- Ti(CH3)2Cp2 adsorbed on Si-terminated C54-TiSi2(111) precovered with 13.2 H per nm², 1.82 nm² surface supercell: RPBE//rev-vdW-DF2 (remark: the same calculation in rev-vdW-DF2 missed its lab check on clean surfaces; the surface itself rearranges; the layer rearranges into a lower form than its reference; the layer has a lower arrangement that the search missed; the search may have missed a lower arrangement of the layer; may include a further rebuilding of the surface) adsorbate binding energy (negative = attractive) 0.40 eV, ΔE_ads relative to the clean surface (positive = weaker adsorption) 0.03 eV
- Rh(hfac)(CO)2 adsorbed on Rh(111) precovered with 5.7 CO per nm², 1.57 nm² cell, hfac: hexafluoroacetylacetonate: optB88-vdW//rev-vdW-DF2 (remark: the same calculation in rev-vdW-DF2 missed its lab check on clean surfaces) adsorbate binding energy (negative = attractive) -2.69 eV, ΔE_ads relative to the clean surface (positive = weaker adsorption) 0.72 eV
- atomic N on free-standing single-layer MoSe2, adsorbate surface density 0.66 × 10¹⁸ m⁻²: RPBE-D3//r2SCAN+rVV10 (remark: not checked against measurements; at best metastable, as a reacted form is lower in r2SCAN+rVV10) electronic adsorption energy ΔE_ads, exothermic negative -1.84 eV, adsorption energy referenced to half a gas-phase N2 molecule 3.22 eV
- SiH3(NMe2) adsorbed on GaAs(100)-(2×2), ending in As dimers with one H each, coverage 0.78 per nm², intact: r2SCAN+rVV10 (remark: not checked against measurements) electronic adsorption energy ΔE_ads, exothermic negative -0.46 eV